When the reaction SiH2(NEt2)2 → SiH(NEt2)2* + H* (SiH2(NEt2)2 = bis(diethylamino)silane) at a full inhibitor layer of butanethiol (bound by BuSH → C4H9* + S* + ½ H2; 2.7 per nm²) on bare (110) face of tungsten (10 Pa gas pressure, 1.48 nm² cell) is calculated with transition-state theory on optB88-vdW//r²SCAN+rVV10 (remark: not checked against measurements; from a constrained structure, not a true saddle; the inhibitors move aside, over an unknown barrier; the top may be a constrained point on the way into the layer; with estimated vibrations), the kB T² d ln k/dT for the reaction from the adsorbed state at 250 °C is 1.13 eV, the log k (base 10, k in s⁻¹) for the surface reaction from the adsorbed state at 250 °C is 1.1, the log10 of the rate constant of the reverse reaction in s⁻¹ at 250 °C is 3.6 and the log10 of the reactive sticking coefficient at 250 °C is -7.8.

We ran transition-state theory on HSE06-D3(BJ)//r²SCAN+rVV10 on the reaction Hf(NMe2)4 → HfC8H24N4(H)* (in which the surface's O-H bond parts, with what it took from the surface in brackets; Hf(NMe2)4 = tetrakis(dimethylamido)hafnium) at a full inhibitor layer of pyrrole (bound by pyrrole + OH* → C4H4N* + H2O; 3.3 per nm²) on amorphous HfO2 with 6.7 OH/nm² (10 Pa gas pressure, 1.19 nm² cell) (remark: not checked against measurements; from a constrained structure, not a true saddle; one patch of a glass that a learned potential made; the top may be a constrained point on the way into the layer; with estimated vibrations) and found that its kB T² d ln k/dT for the reaction from the adsorbed state at 250 °C is 0.46 eV, its log k (base 10, k in s⁻¹) for the surface reaction from the adsorbed state at 250 °C is 3.3, its log10 of the rate constant of the reverse reaction in s⁻¹ at 250 °C is 3.7 and its log10 of the one-way (forward) rate per site in s⁻¹ at 250 °C, with no reverse reaction is -2.2.

When the reaction O-H* + MoCl5 → O-MoCl4* + HCl on amorphous Ta2O5 with 4.7 OH per nm² (1.27 nm² cell, gas at 10 Pa) is calculated with transition-state theory on rev-vdW-DF2//r²SCAN+rVV10 (remark: this method missed its lab check on sticking probabilities; a higher saddle may lie on the way; includes a surface proton's move; one patch of a glass that a learned potential made; other bonds change too; the slab has a lower form; with estimated vibrations), the kB T² d ln k/dT for the reaction from the adsorbed state at 250 °C is 0.34 eV and the log k (base 10, k in s⁻¹) for the surface reaction from the adsorbed state at 250 °C is 10.8.

When the reaction Hf(NMe2)4 → C8H23HfN4* + H* (by C-H scission; Hf(NMe2)4 = tetrakis(dimethylamido)hafnium) at a full inhibitor layer of CF3COOH (bound by CF3COOH → C2O2F3* + ½ H2; 6.3 per nm²) on bare (0001) face of ruthenium (10 Pa gas pressure, 1.57 nm² cell) is calculated with transition-state theory on rev-vdW-DF2//r²SCAN+rVV10 (remark: not checked against measurements; a higher saddle may lie on the way; other bonds change too; the adsorbed precursor is ionized, so this holds only at about one per cell; the inhibitors move aside, over an unknown barrier; with estimated vibrations), the kB T² d ln k/dT for the reaction from the adsorbed state at 250 °C is 3.30 eV and the log k (base 10, k in s⁻¹) for the surface reaction from the adsorbed state at 250 °C is -23.2.

We ran transition-state theory on r²SCAN+rVV10 on the reaction N-H* + Hf(NMe2)4 → N-Hf(NMe2)3* + HNMe2 (Hf(NMe2)4 = tetrakis(dimethylamido)hafnium) at a full inhibitor layer of pivalic acid (bound by tBuCOOH + NH2* → C5H9O2* + NH3; 3.4 per nm²), less one molecule per cell, on NH2/NH-terminated amorphous Si3N4 (4.3 NH2/nm², 4.3 NH/nm²) (10 Pa gas pressure, 1.16 nm² cell) (remark: not checked against measurements; its edge-sharing tetrahedra may be unusually reactive; one patch of a glass that a learned potential made; the slab has a lower form; with estimated vibrations) and found that its kB T² d ln k/dT for the reaction from the adsorbed state at 250 °C is 2.43 eV, its log10(A / s⁻¹) for the reaction from the adsorbed state at 250 °C is 8.6, its log k (base 10, k in s⁻¹) for the surface reaction from the adsorbed state at 250 °C is -14.8, its log10 of the rate constant of the reverse reaction in s⁻¹ at 250 °C is 8.7 and its log10 of the reactive sticking coefficient at 250 °C is -27.7.

We ran transition-state theory on ωB97M-V//r²SCAN+rVV10 on the reaction O-[C3H9Si]* + HfCl4 → O-HfCl3* + [C3H9Si]Cl at a full inhibitor layer of (dimethylamino)trimethylsilane (bound by SiMe3(NMe2) + H* → SiC3H9* + C2H7N; 3.4 per nm²) on amorphous TiO2 with 4.1 OH per nm² (1.46 nm² cell, gas at 10 Pa) (remark: not checked against measurements; from a constrained structure, not a true saddle; one patch of a glass that a learned potential made; the top may be a constrained point on the way into the layer; with estimated vibrations) and found that its kB T² d ln k/dT for the reaction from the adsorbed state at 250 °C is 0.38 eV, its log k (base 10, k in s⁻¹) for the surface reaction from the adsorbed state at 250 °C is 8.4 and its log10 of the reactive sticking coefficient at 250 °C is -4.4.

When the reaction O-H* + Mo(PhEt)2 → O-Mo(PhEt)(PhEt·H)* (Mo(PhEt)2 = bis(ethylbenzene)molybdenum) at a full inhibitor layer of (dimethylamino)trimethylsilane (bound by SiMe3(NMe2) + H* → SiC3H9* + C2H7N; 2.7 per nm²), less one molecule per cell, on amorphous Al2O3 with 7.2 OH/nm² (10 Pa gas pressure, 1.11 nm² cell) is calculated with transition-state theory on r²SCAN+rVV10 (remark: not checked against measurements; crowded by its periodic images; one patch of a glass that a learned potential made; the slab has a lower form; with estimated vibrations), the kB T² d ln k/dT for the reaction from the adsorbed state at 250 °C is 1.62 eV, the log10(A / s⁻¹) for the reaction from the adsorbed state at 250 °C is 12.2, the log k (base 10, k in s⁻¹) for the surface reaction from the adsorbed state at 250 °C is -3.3 and the log10 of the one-way (forward) rate per site in s⁻¹ at 250 °C, with no reverse reaction is -9.6.

We ran transition-state theory on rev-vdW-DF2//r²SCAN+rVV10 on the reaction [C2H5O]* + Hf(MeCp)2Me(OMe) → Me* + [C2H5O]Hf(MeCp)2(OMe) (Hf(MeCp)2Me(OMe) = methoxo(methyl)bis(methylcyclopentadienyl)hafnium) at a full inhibitor layer of ethanol (bound by EtOH → C2H5O* + ½ H2; 4.7 per nm²) on bare Cu(111) (1.48 nm² cell, gas at 10 Pa) (remark: not checked against measurements; an unconfirmed saddle; with estimated vibrations) and found that its kB T² d ln k/dT for the reaction from the adsorbed state at 250 °C is 1.38 eV, its log k (base 10, k in s⁻¹) for the surface reaction from the adsorbed state at 250 °C is -0.5, its log10 of the rate constant of the reverse reaction in s⁻¹ at 250 °C is -5.4 and its log10 of the reactive sticking coefficient at 250 °C is -15.1.

We ran transition-state theory on r²SCAN+rVV10 on the reaction O-H* + Ru(tmm)(CO)3 → O-Ru(CO)3(tmm·H)* (Ru(tmm)(CO)3 = tricarbonyl(trimethylenemethane)ruthenium) at a full inhibitor layer of butyltrihydroxysilane (bound by Si(nBu)(OH)3 + H* → SiC4H11O2* + H2O; 2.8 per nm²) on amorphous SiO2 with 4.1 OH/nm² (10 Pa gas pressure, 1.45 nm² cell) (remark: not checked against measurements; from a constrained structure, not a true saddle; one patch of a glass that a learned potential made; the slab has a lower form; the true top may be higher; with estimated vibrations) and found that its kB T² d ln k/dT for the reaction from the adsorbed state at 250 °C is 0.58 eV, its log10(A / s⁻¹) for the reaction from the adsorbed state at 250 °C is 11.9, its log k (base 10, k in s⁻¹) for the surface reaction from the adsorbed state at 250 °C is 6.3, its log10 of the rate constant of the reverse reaction in s⁻¹ at 250 °C is 11.1 and its log10 of the one-way (forward) rate per site in s⁻¹ at 250 °C, with no reverse reaction is -1.5.

We ran transition-state theory on r²SCAN+rVV10 on the reaction Hf(NMe2)4 → C8H23HfN4* + H* (by C-H scission; Hf(NMe2)4 = tetrakis(dimethylamido)hafnium) at a full inhibitor layer of acetic acid (bound by AcOH → C2H3O* + O* + ½ H2; 3.9 per nm²), less one molecule per cell, on bare (110) face of molybdenum (10 Pa gas pressure, 1.54 nm² cell) (remark: not checked against measurements; an unconfirmed saddle; with estimated vibrations) and found that its kB T² d ln k/dT for the reaction from the adsorbed state at 250 °C is 0.30 eV, its log10(A / s⁻¹) for the reaction from the adsorbed state at 250 °C is 13.1, its log k (base 10, k in s⁻¹) for the surface reaction from the adsorbed state at 250 °C is 10.2, its log10 of the rate constant of the reverse reaction in s⁻¹ at 250 °C is 1.1 and its log10 of the reactive sticking coefficient at 250 °C is 0.0.

We ran transition-state theory on r²SCAN+rVV10 on the reaction AlMe2(OiPr) → C5H12AlO* + H* (by C-H scission; AlMe2(OiPr) = isopropoxodimethylaluminium) on bare Co(0001) (0.84 nm² cell, gas at 10 Pa) (remark: this method missed its lab check on sticking probabilities; with estimated vibrations) and found that its kB T² d ln k/dT for the reaction from the adsorbed state at 250 °C is 0.24 eV, its log10(A / s⁻¹) for the reaction from the adsorbed state at 250 °C is 12.1, its log k (base 10, k in s⁻¹) for the surface reaction from the adsorbed state at 250 °C is 9.8, its log10 of the rate constant of the reverse reaction in s⁻¹ at 250 °C is 2.7 and its log10 of the reactive sticking coefficient at 250 °C is 0.0.

When the reaction O-H* + MoF6 → O-MoF5* + HF on amorphous WO3 slab with a surface OH density of 4.1 per nm², modeling the native oxide on tungsten (10 Pa gas pressure, 1.46 nm² cell) is calculated with transition-state theory on HSE06-D3(BJ)//r²SCAN+rVV10 (remark: r2SCAN+rVV10 missed its lab check on sticking probabilities; an upper limit; one patch of a glass that a learned potential made; with estimated vibrations), the kB T² d ln k/dT for the reaction from the adsorbed state at 250 °C is 0.80 eV, the log k (base 10, k in s⁻¹) for the surface reaction from the adsorbed state at 250 °C is 3.1 and the log10 of the reactive sticking coefficient at 250 °C is -9.0.